ωB97M-V without VV10//ωB97X-D3(BJ) gives gaseous Ga(NCO) (name: (isocyanato)gallium) (remark: not checked against measurements) a mean static electronic polarizability volume α′ of 8.12 Å^3.
r2SCAN meta-GGA predicts that R3m InGaZnO₄ with 11.1% of the In atoms replaced by Sb (1.4×10²¹ cm⁻³) (crystal with Ga and Zn in separate layers, periodic array of neutral dopants, at the undoped r2SCAN lattice, no spin-orbit coupling) (remark: not checked against measurements) has a calculated average in-gap impurity band energy relative to the VBM of 1.52 eV, a calculated lowest energy of the dopant-induced band in the gap, referenced to the top of the valence band of 1.03 eV, a calculated upper edge of the in-gap impurity band relative to the VBM of 1.63 eV, an electron filling of the in-gap dopant band of 100 %, a Sb-projected weight of the in-gap impurity band of 30 % and a weight of the in-gap impurity band on the neighbors of Sb of 52 %.
r2SCAN ΔSCF on r2SCAN+rVV10 geometries gives an N atom (in C8H24N4Ta; bonded to 2 C and Ta, and to Mo of the surface) of reacted Ta(NMe2)5 (split into C8H24N4Ta (on Mo and O) and C2H6N (on Mo)) on Mo(110) with half a monolayer of O adsorbed at three-fold hollows in a (2×1) pattern (coverage 0.89 per nm²) (remark: its lab check passed, but had no case like this; other products may be lower) a N 1s core-level binding energy relative to EF (calibrated against one experimental peak) of 398.66 eV.
LAK gives Y₃AlC₃ (#51) (r2SCAN structure, axes b < a < c) (remark: without dispersion, so weakly bound layers or chains may lie too far apart) an average carrier speed at the Fermi level of 5.37 ×10⁵ m/s.